Calculated properties

- Br6 Na3 V1 in C2, neutral vacancy on the Br sublattice (site 2 of 3), 30-atom supercell, elemental reference states: HSE06 (remark: doubtful: it includes the strain energy of another functional's geometry) ΔEf 1.82 eV
- In1 Mn1 Ti2 in P4/mmm, Zn dopant on an In site, 1 in every 8 substituted: PBEsol electronic density of states near the Fermi level (within about 0.4 eV) 0.595 states/eV per atom
- Ca6 F1 N1 Si2 in Fm-3m: LDA atomic volume 20.2 Å³/atom
- Mg4BC in P3m1: r2SCAN formation energy from the elements 0.05 eV per atom
- ZnSiO3 ilmenite, (11-20) surface, t_film = 4.8 Å: r2SCAN+D3(BJ)-ATM ionization potential (IP) 7.15 eV
- Bi2Sb2Te3 in R-3m, Pb substituting for Bi, 1 in 8: HSE06 (remark: doubtful: it includes the strain energy of another functional's geometry) ΔE_sub 0.52 eV
- Co1 Sb3 Zr5 in P63/mcm, Ir dopant on a Co site, 1 in every 4 substituted: PBEsol ΔE_sub -0.51 eV
- Ca1 Co2 Si2 in I4/mmm: HSE06 electronic density of states near the Fermi level (within about 0.2 eV) 0.237 states/eV per atom
- Ru1 Si1 Ta1 in Pnma, neutral vacancy on the Ta sublattice, 24-atom supercell, elemental reference states: HSE06 (remark: doubtful: it includes the strain energy of another functional's geometry) ΔEf 3.93 eV
- SrMgPd, (100) film, about 8 Å thick, with Au for the outermost Pd: HSE06 electron work function 3.55 eV
- Sb1 Sc2 Se1 in Pnma, (100) surface, t_film = 10.2 Å: HSE06 calculated Eg 0.00 eV
- Al2 Fe1 Li1 O6 in C2/m, (010) surface, t_film = 16.8 Å: r2SCAN (remark: not the ground state) net magnetic moment μ 0.30 μ_B/atom
- Al1 As4 B1 Ga2 in R3m, (11-20) surface, t_film = 9.6 Å: HSE06 E_surf 0.54 J/m²
- Bi2 Ca5 O2 in P4/mmm: r2SCAN hole conductivity effective mass (directional harmonic mean) 0.222 m_e, arithmetic mean of the Voigt and Reuss shear moduli 35.57 GPa, modulus of elasticity (Hill average) 87.89 GPa, elastic stiffness coefficient c11 91.82 GPa, elastic stiffness coefficient c12 53.84 GPa, elastic stiffness coefficient c13 24.82 GPa
- Co1 Pd2 Pt1 Se6 in R-3: PBEsol elastic stiffness coefficient c33 95.10 GPa, elastic stiffness coefficient c44 27.15 GPa, highest Γ-point phonon frequency of the simulation cell 230.7 cm⁻¹, CoPd3Se6–CoPt3Se6 mixing energy (R-3 endmembers as reference) 19.22 meV per atom, VRH Poisson's ratio 0.341, longitudinal wave velocity of the polycrystalline aggregate 3.766 km/s
- Ti3AlC2 MAX phase, Au dopant on an Al site, 1 in every 8 substituted: vdW-DF3-opt1 electronic density of states near the Fermi level (within about 0.4 eV) 0.374 states/eV per atom
- Ca4 H14 Mg3 in P-62m, neutral Ca-on-Mg antisite defect, 63-atom supercell, elemental reference states: LDA (remark: doubtful: it includes the strain energy of another functional's geometry) ΔEf -0.76 eV
- GeSi11 in C222, neutral Li interstitial, 24-atom cell: LDA calculated maximum bandgap in the neighbourhood of the Fermi energy 0.459 eV, calculated HOMO-LUMO energy gap ΔEHL 0.000 eV
- Cr1 O4 Sc1 in I41/amd, W dopant on a Cr site, 1 in every 6 substituted: PBEsol+U electronic density of states near the Fermi level (within about 0.4 eV) 0.126 states/eV per atom, electron spin polarization in an energy window around EF 100 %, total magnetization of the cell 6 Bohr magnetons, largest local spin magnetic moment μ_spin 1.577 Bohr magnetons
- Bi2 Sb4 Se3 Te6 in Cm, nanosheet, 1-layer: HSE06+D3(BJ) (remark: doubtful) ionization potential (IP) 5.41 eV
- Al1 In1 Pd3 Pt3 in C2/m: HSE06 atomic volume 15.3 Å³/atom
- Ba3Sc2ZrO9 in P-3m1: PBEsol electronic density of states near the Fermi level (within about 0.4 eV) 0.806 states/eV per atom
- Ag1 Pd5 Sc4 in P4/mmm, (110) surface, t_film = 7.0 Å: r2SCAN electronic density of states near the Fermi level (within about 0.2 eV) 0.584 states/eV per atom
- N2 O1 Zr2 in I4/mmm, neutral N self-interstitial, 25-atom supercell, elemental reference states: r2SCAN ΔEf 2.68 eV